DFT results

HfSi3O8 (No. 12), on the lattice of GeSi3O8 by PBE → CBM effective mass 0.83 m_0
InGaAlAs3 (Imm2) by LDA → CBM effective mass 0.04 m_0
Mg4SnGeSi2N8 (No. 1) by PBE → CBM effective mass 0.30 m_0
cubic perovskite CsCdF3, +3.6% uniaxial strain along [001] by r2SCAN → CBM effective mass 0.42 m_0
In4TeSe2S, sheet by GLLB-SC → CBM effective mass 0.22 m_0
Ga2AlPAs2 (No. 6) by PBE (remark: doubtful) → CBM effective mass 0.18 m_0
Sr2OCl2 (No. 65), on the lattice of Sr2OBr2 by PBE → CBM effective mass 0.40 m_0
Sn2GeSiO8 (P2/m), +0.75% biaxial strain in the (001) plane by r²SCAN+D3(BJ) → CBM effective mass 0.23 m_0
WMoO6 (No. 11) by rVV10 → CBM effective mass 0.60 m_0
cubic BaTiO3 (Pm-3m), -4.5% biaxial strain in the (001) plane by r2SCAN → CBM effective mass 0.59 m_0 [experiment: unstrained BaTiO3 (phase not stated): electron mass 10 m_e (smallest effective mass, slightly oxygen-deficient)]
Ba4Zr3SnO12 (No. 123), +2% biaxial strain in the (001) plane by vdW-DF-cx → CBM effective mass 0.58 m_0
K4PtPdC4 (P-3m1) by WC → CBM effective mass 0.32 m_0
CdSnO3 (No. 155) by PBE → CBM effective mass 0.15 m_0
Na2S (No. 194), at 4 GPa by LDA → CBM effective mass 0.23 m_0
Pb2TiHfO6 (No. 25), -1% biaxial strain in the (001) plane by LDA (remark: doubtful) → CBM effective mass 0.97 m_0
fluorite MgF2 (No. 225) by vdW-DF-cx → CBM effective mass 0.49 m_0